First-principles data

Compound & Theory & Remark & Result \\
\hline
amorphous 89.5TiO2–5.3La2O3–5.3HfO2 (mol%) & r2SCAN with HSE06's shift & a learned potential made the glass & calculated optical band gap E_g from the Tauc plot 4.09 eV; index of refraction at 633 nm 2.367 \\
a-Sb22Ge15Se63 & r2SCAN with HSE06's shift & a learned potential made the glass; this method failed a lab check: Tauc gap, between like materials & calculated optical band gap E_g from the Tauc plot 1.70 eV \\
a-Hf0.44Zr0.35Y0.21O1.676N0.146 & r2SCAN with HSE06's shift & a learned potential made the glass & calculated optical band gap E_g from the Tauc plot 4.03 eV; index of refraction at 633 nm 2.165 \\
amorphous Hf90La10 oxynitride with 33% N & r2SCAN with HSE06's shift & a learned potential made the glass & calculated optical band gap E_g from the Tauc plot 3.50 eV; index of refraction at 633 nm 2.353 \\